{"formula": "a-InGaZnO4 (cooling rate 3 K/ps)", "case": "O atom (bonded to 3 Ga; 3.03 Å from the defect) at an O vacancy (charge 0; the missing O was bonded to 3 In; nearest metals In at 1.7 Å, In at 2.1 Å, In at 2.4 Å, Ga at 2.9 Å and Ga at 3.5 Å)", "xc": "LAK on r2SCAN geometries", "remark": "such values missed their lab check; a learned potential made the glass", "nuclear quadrupole coupling constant C_Q of ¹⁷O [MHz]": 4.87}